| compound | symmetry | case | method | remark | oxygen-17 hyperfine interaction tensor eigenvalue closest to zero [MHz] | principal component of A(¹⁷O) with the second-largest magnitude [MHz] | largest-magnitude principal value of the ¹⁷O hyperfine tensor [MHz] | core spin-polarisation contribution to A_iso(¹⁷O) [MHz] |
|---|---|---|---|---|---|---|---|---|
| alpha-quartz SiO2 | - | hydrogen interstitial, charge 0, spin 1/2, about C2 symmetry, nucleus: O with 2 Si at 1.61 Å, 2.31 Å from the atom with the most spin, mean of 2 alike | DFT-HSE06 | this charge is never the stable one | -26.4 | -26.5 | -39.8 | 2.81 |
| monoclinic HfO2 | No. 14 | nickel dopant on a hafnium site, charge +2, spin 1, about C1 symmetry, nucleus: O with 3 Hf at 2.14 to 2.20 Å, 2.58 Å from the atom with the most spin | DFT-HSE06 | a lower, rearranged state exists | 34.8 | 35.4 | -146 | 51.5 |
| sapphire (Al2O3) | - | vacancy–hydrogen defect pair (V_Al–H_i), charge 0, spin 1, about C1 symmetry, nucleus: O with 3 Al at 1.87 to 1.96 Å, 2.98 Å from the atom with the most spin | DFT-HSE06 | the ground state is unsure | 35.1 | 36.7 | -143 | 50.6 |
| HfZrO4 | No. 7 | antimony dopant on a hafnium site, polar orthorhombic phase, Hf and Zr in alternate (001) planes, charge -2, spin 1/2, about C1 symmetry, nucleus: O with 2 Zr at 2.00 to 2.23 Å and 1 Hf at 2.11 Å, 2.23 Å from the atom with the most spin | DFT-HSE06 | this charge is never the stable one; a lower, rearranged state exists | -8.24 | -8.52 | -19.5 | 2.33 |